Computed values

r2SCAN gives cubic RaTe (radium telluride) in #225 a formation energy of -2.01 eV per atom.
HSE06 predicts that Al2SiO5 in C2/c has a formation energy of -2.98 eV per atom. Experimentally, Al2SiO5 (sillimanite, Pnma) has a formation enthalpy of -2587.8 kJ/mol (298 K, adjusted within uncertainties for consistency among polymorphs, calorimetry and phase equilibria).
r2SCAN gives triclinic HfMo6S8 in #2 a formation energy of -0.97 eV per atom.
r2SCAN+rVV10 predicts that orthorhombic Cs2NiTe2 in #58 has a formation energy of -0.80 eV per atom.
PBEsol predicts that L21 MgNi2Sb has a formation energy of -0.25 eV per atom.
rev-vdW-DF2 gives trigonal In2Sb2B3N3Te6 in #143 a formation energy of -0.60 eV per atom.
r2SCAN+rVV10 predicts that monoclinic Na5RhTi2Se8 in #12 has a formation energy of -1.16 eV per atom.
r2SCAN+rVV10 predicts that trigonal MgCd2P2 in #156 has a formation energy of -0.27 eV per atom.
HSE06 predicts that trigonal Y3CNS in #156 has a formation energy of -1.52 eV per atom.
r2SCANh predicts that LiAlTiO4 in P212121 has a formation energy of -3.13 eV per atom.
r2SCAN predicts that rhombohedral Ca4LaBiTa2O12 in #146 has a formation energy of -3.10 eV per atom.
r2SCAN predicts that trigonal LaAl2Si2 in #164 has a formation energy of -0.46 eV per atom.
r2SCAN gives Cu2GeO3 in P-1 a formation energy of -1.07 eV per atom.
r2SCAN predicts that LaPb3O in P4/nmm has a formation energy of -1.38 eV per atom.
r2SCAN gives monoclinic SmAcBe2O5 in #5 a formation energy of -3.33 eV per atom.
r2SCAN gives rhombohedral Zr2H3S2 in #160 a formation energy of -1.06 eV per atom.